Simulation summary

Formula & Symmetry & Case & Functional & Remark & Result \\
\hline
hydroxylated α-Al2O3(0001), with 15.3 bridging OH per nm² & - & C atom (in C2H5Al; bonded to 3 H and Al) of the adsorbed product of the step O-AlMe2* + O → O-AlMe(CH2)* + OH (earlier: AlMe3 monomer binds at O-H and loses Me as CH4), coverage 0.73 per nm² & PBEsol ΔSCF on r²SCAN+rVV10 geometries & not checked against measurements; the product may have lower forms & core-level C 1s binding-energy shift (relative to C bonded to 3 H and Al in gaseous AlMe3) -1.86 eV \\
bare W(110) slab & - & C atom (in C12H30MoN4; bonded to 3 H and N; one of 4 alike) of reacted Mo(NtBu)2(NMe2)2 (split into C10H24MoN3 (on W) and C2H6N (on W)), coverage 0.67 per nm² & PBEsol ΔSCF on r²SCAN+rVV10 geometries & not checked against measurements; other products may be lower & core-level C 1s binding-energy shift (relative to C bonded to 3 H and N in gaseous Mo(NtBu)2(NMe2)2, after adding the adsorbate-free surface's work function) -0.69 eV \\
4H-silicon carbide & P63mc & defect pair of phosphorus incorporated on the carbon sublattice and aluminum incorporated on the silicon sublattice, 4H polytype, charge 0, on the C site with 4 Si at 1.89 Å and the Si site with 4 C at 1.88 to 1.89 Å, atom: C with 3 Si at 1.85 Å and 1 Al at 1.94 Å, 1.9 Å from the defect & PBEsol ΔSCF on r²SCAN geometries & such values missed their lab check & core-level C 1s binding-energy shift (relative to the same site in the perfect crystal) -0.63 eV; core-level C 1s binding-energy shift (relative to the mean over C's sites in the perfect crystal) -0.66 eV \\
bare Mo(110) slab & - & C atom (bonded to 3 H and N; one of 4 alike) of intact adsorbed SiMe2(NMe2)2, coverage 0.89 per nm² & PBEsol ΔSCF on r²SCAN+rVV10 geometries & not checked against measurements; at best metastable, as a reacted form is lower & core-level C 1s binding-energy shift (relative to C bonded to 3 H and N in gaseous SiMe2(NMe2)2, after adding the adsorbate-free surface's work function) -0.35 eV \\
amorphous Ta2O5 with 4.7 OH groups/nm² & - & C atom (in C2H3O2; bonded to 3 H and C) of reacted acetic acid (split into C2H3O2 (on Ta) and H (on O)), coverage 0.79 per nm² & HSE06 ΔSCF on r²SCAN+rVV10 geometries & not checked against measurements; one small patch, and a learned potential made the glass; the surface is metastable, as it has a lower form; other products may be lower & core-level C 1s binding-energy shift (relative to C bonded to 3 H and C in gaseous AcOH) -2.03 eV \\
bare RuAl (110) substrate & - & C atom (bonded to 3 C and Ru; C-C 1.43 to 1.52 Å, C-Ru 2.23 Å) of intact adsorbed (2,4-dimethylpentadienyl)(ethylcyclopentadienyl)ruthenium, coverage 1.00 per nm² & RPBE ΔSCF on r²SCAN+rVV10 geometries & not checked against measurements; partly dissociated, with a bond stretched by over 18% & core-level C 1s binding-energy shift (relative to C bonded to 3 C and Ru in gaseous Ru(EtCp)(dmpd), 1.43, 1.43, 1.50 and 2.15 Å from its heavy neighbours, after adding the adsorbate-free surface's work function) -1.25 eV \\
bare (0001) face of beta-Si3N4 & - & C atom (bonded to 2 H and 2 C; C-C 1.49 to 1.53 Å) of intact adsorbed Ru(EtCp)2, coverage 0.67 per nm² & PBEsol ΔSCF on r²SCAN+rVV10 geometries & not checked against measurements; the surface is metastable, as it has a lower form; partly dissociated, with a bond stretched by over 18% & core-level C 1s binding-energy shift (relative to C bonded to 2 H and 2 C in gaseous Ru(EtCp)2) 0.29 eV \\
α-cristobalite SiO2(101) slab with single (Q3) silanols at a coverage of 4.9 nm⁻² & - & C atom (in a molecule with no bond to the surface; bonded to 3 H and C) of intact adsorbed (1,3-cyclohexadiene)(methylcyclopentadienyl)iridium, coverage 0.61 per nm² & HSE06 ΔSCF on r²SCAN+rVV10 geometries & not checked against measurements & core-level C 1s binding-energy shift (relative to C bonded to 3 H and C in gaseous Ir(MeCp)(chd)) -0.30 eV \\
ZrO2(-111) (monoclinic, hydroxylated, bridging OH at 4.5 nm⁻²) & - & C atom (bonded to 2 H, C and Al; C-C 1.53 Å, C-Al 2.01 Å) of intact adsorbed AlEt3, coverage 0.75 per nm² & r²SCAN ΔSCF on r²SCAN+rVV10 geometries & not checked against measurements; a bond of the surface opens & core-level C 1s binding-energy shift (relative to C bonded to 2 H, C and Al in gaseous AlEt3) -1.64 eV; initial-state part of the C 1s shift (relative to C bonded to 2 H, C and Al in gaseous AlEt3) -0.32 eV; final-state (screening) part of the C 1s shift (relative to C bonded to 2 H, C and Al in gaseous AlEt3) -1.32 eV \\
nitrided SiO2 on the 4H-SiC{0001} faces & - & C atom (bonded to 1 O at 1.47 Å and 3 Si at 1.93 to 1.98 Å; 2.5 Å from the defect's centre; 0.6 Å into the 4H-SiC from the interface at the C face (000-1) of 4H-SiC) at interstitial H (charge +1; 2.3 Å into the 4H-SiC from the interface at the C face (000-1) of 4H-SiC) in a stack & PBEsol ΔSCF on HSE06 geometries & atoms' shifts narrowly missed their lab check; one small model of the interface; not converged with the cell's size & core-level C 1s binding-energy shift (relative to the same atom without the defect) 0.59 eV; initial-state part of the C 1s shift (relative to the same atom without the defect) 0.61 eV \\
bare Cu(111) slab & - & C atom (bonded to 3 H and N; one of 2 alike) of intact adsorbed Me2NNH2, coverage 1.14 per nm² & PBEsol ΔSCF on r²SCAN+rVV10 geometries & not checked against measurements; the hole is probably overscreened in this small cell & core-level C 1s binding-energy shift (relative to C bonded to 3 H and N in gaseous Me2NNH2, a mean over 2 such atoms, after adding the adsorbate-free surface's work function) -0.21 eV \\
bare Pt(111) & - & C atom (bonded to 2 H and C, and to Pt of the surface; one of 2 alike) of intact adsorbed C2H4, coverage 0.94 per nm² & r²SCAN ΔSCF on r²SCAN+rVV10 geometries & not checked against measurements & core-level C 1s binding-energy shift (relative to C bonded to 2 H and C in gaseous C2H4, after adding the adsorbate-free surface's work function) -1.75 eV; initial-state part of the C 1s shift (relative to C bonded to 2 H and C in gaseous C2H4, after adding the adsorbate-free surface's work function) 1.70 eV; final-state (screening) part of the C 1s shift (relative to C bonded to 2 H and C in gaseous C2H4, after adding the adsorbate-free surface's work function) -3.45 eV \\
monoclinic HfO2(-111) hydroxylated to 2.3 bridged and 2.3 terminal OH groups/nm² & - & C atom (bonded to 3 H and C; one of 6 alike) of intact adsorbed Mo(NtBu)2(NMe2)2, coverage 0.57 per nm² & PBEsol ΔSCF on r²SCAN+rVV10 geometries & not checked against measurements & core-level C 1s binding-energy shift (relative to C bonded to 3 H and C in gaseous Mo(NtBu)2(NMe2)2) -0.12 eV \\
(2×2)-O_fcc/Ir(111) at θ_O = 0.25 & - & C atom (bonded to 3 H, and to Ir of the surface) of intact adsorbed CH3, coverage 0.98 per nm² & PBEsol ΔSCF on r²SCAN+rVV10 geometries & not checked against measurements & core-level C 1s binding-energy shift (relative to C bonded to 4 H in gaseous CH4, after adding the adsorbate-free surface's work function) -2.58 eV \\
bare Rh(111) slab & - & C atom (in C5H7O2; bonded to 3 H and C; one of 2 alike) of the adsorbed product of the step Cu(acac)2 → Cu(acac)* + acac*, coverage 1.01 per nm² & RPBE ΔSCF on r²SCAN+rVV10 geometries & not checked against measurements; the product may have lower forms & core-level C 1s binding-energy shift (relative to C bonded to 4 H in gaseous CH4, after adding the adsorbate-free surface's work function) -1.78 eV \\
bare Ta(110) slab & - & C atom (in C2H5Zn; bonded to 3 H and C) of reacted ZnEt2 (split into C2H5Zn (on Ta) and C2H5 (on Ta)), coverage 0.81 per nm² & r²SCAN ΔSCF on r²SCAN+rVV10 geometries & not checked against measurements; other products may be lower; a charge-transfer final state, so the main line may lie higher & core-level C 1s binding-energy shift (relative to C bonded to 3 H and C in gaseous ZnEt2, after adding the adsorbate-free surface's work function) -1.17 eV; final-state (screening) part of the C 1s shift (relative to C bonded to 3 H and C in gaseous ZnEt2, after adding the adsorbate-free surface's work function) -1.72 eV \\
amorphous InGaZnO4 with 6.9 OH groups/nm² & - & C atom (bonded to 3 H and N; one of 6 alike) of intact adsorbed Ga(NMe2)3, coverage 0.86 per nm² & r²SCAN ΔSCF on r²SCAN+rVV10 geometries & not checked against measurements; one small patch, and a learned potential made the glass; the surface is metastable, as it has a lower form; a bond of the surface opens & core-level C 1s binding-energy shift (relative to C bonded to 3 H and N in gaseous Ga(NMe2)3) -0.37 eV; initial-state part of the C 1s shift (relative to C bonded to 3 H and N in gaseous Ga(NMe2)3) 0.52 eV; final-state (screening) part of the C 1s shift (relative to C bonded to 3 H and N in gaseous Ga(NMe2)3) -0.89 eV \\
bare InAs (110) substrate & - & C atom (in C2H5Zn; bonded to 2 H, C and Zn) of the adsorbed product of the step ZnEt2 → ZnEt* + Et*, coverage 0.64 per nm² & r²SCAN ΔSCF on r²SCAN+rVV10 geometries & not checked against measurements; the product may have lower forms & core-level C 1s binding-energy shift (relative to C bonded to 2 H, C and Zn in gaseous ZnEt2) -0.86 eV; initial-state part of the C 1s shift (relative to C bonded to 2 H, C and Zn in gaseous ZnEt2) 1.06 eV; final-state (screening) part of the C 1s shift (relative to C bonded to 2 H, C and Zn in gaseous ZnEt2) -1.92 eV \\
pristine C54 TiSi2(001) & - & C atom (in C9H17N2Zr; bonded to H, 2 C and Zr; one of 5 alike) of reacted ZrCp(NMe2)3 (split into C9H17N2Zr (on Si and Ti) and C2H6N (on Ti)), coverage 0.64 per nm² & RPBE ΔSCF on r²SCAN+rVV10 geometries & not checked against measurements; the thin slab distorts; the surface is metastable, as it has a lower form; other products may be lower; a charge-transfer final state, so the main line may lie higher & core-level C 1s binding-energy shift (relative to C bonded to H, 2 C and Zr in gaseous ZrCp(NMe2)3, after adding the adsorbate-free surface's work function) -1.23 eV \\
bare Ge(100), with buckled dimers (p(2×2)) & - & C atom (bonded to 3 H and C; one of 2 alike) of intact adsorbed iPrOH, coverage 0.78 per nm² & PBEsol ΔSCF on r²SCAN+rVV10 geometries & not checked against measurements & core-level C 1s binding-energy shift (relative to C bonded to 3 H and C in gaseous iPrOH, a mean over 2 such atoms) -0.93 eV \\
AlN(0001) with three NH2 and one NH3 per four outermost Al atoms, one on each & - & C atom (bonded to 3 H and C; one of 3 alike) of intact adsorbed AlEt3, coverage 1.00 per nm² & r²SCAN ΔSCF on r²SCAN+rVV10 geometries & not checked against measurements; the slab has an unscreened polarization field & core-level C 1s binding-energy shift (relative to C bonded to 3 H and C in gaseous AlEt3) -2.13 eV; initial-state part of the C 1s shift (relative to C bonded to 3 H and C in gaseous AlEt3) -1.08 eV; final-state (screening) part of the C 1s shift (relative to C bonded to 3 H and C in gaseous AlEt3) -1.05 eV \\
bare TiN (100) substrate & - & C atom (bonded to H, 2 C and Ru; one of 4 alike) of intact adsorbed tricarbonyl(1,3-cyclohexadiene)ruthenium, coverage 0.86 per nm² & PBEsol ΔSCF on r²SCAN+rVV10 geometries & not checked against measurements; the hole is probably overscreened in this small cell; a charge-transfer final state, so the main line may lie higher & core-level C 1s binding-energy shift (relative to C bonded to H, 2 C and Ru in gaseous Ru(chd)(CO)3, a mean over 4 such atoms, after adding the adsorbate-free surface's work function) -2.96 eV \\
bare TiO2 rutile (110) surface & - & C atom (in C3H9Si; bonded to 3 H and Si; C-Si 1.87 Å) of the adsorbed product of the step SiMe3(NMe2) → SiMe3* + NMe2*, coverage 0.87 per nm² & HSE06 ΔSCF on r²SCAN+rVV10 geometries & not checked against measurements; the product may have lower forms & core-level C 1s binding-energy shift (relative to C bonded to 3 H and Si in gaseous SiMe3(NMe2)) 0.15 eV \\
hexagonal La2O3(0001) hydroxylated to 10.0 OH groups/nm² & - & C atom (in C6H17N2OZr; bonded to 3 H and C; one of 2 alike) of the adsorbed product of the step O-Zr(NEtMe)3* + H2O → O-Zr(NEtMe)2(OH)* + HNEtMe (earlier: Zr(NEtMe)4 binds at O-H and loses NEtMe as HNEtMe), coverage 0.83 per nm² & HSE06 ΔSCF on r²SCAN+rVV10 geometries & not checked against measurements; one of several forms of this termination; the surface is metastable, as it has a lower form; the product may have lower forms; a little less sure, as it converged slowly & core-level C 1s binding-energy shift (relative to C bonded to 3 H and C in gaseous Zr(NEtMe)4) -1.13 eV \\